We ran DFT-r2SCAN on alpha-MgAgSb and found that its maximum thickness-shear electromechanical coupling coefficient k² is 0.5 %, its highest transverse thin-film piezoelectric coefficient e_31,f is 0.23 C/m2 and its maximum harvesting FOM (e_31,f)²/(ε_0ε_r) is 0.18 GPa.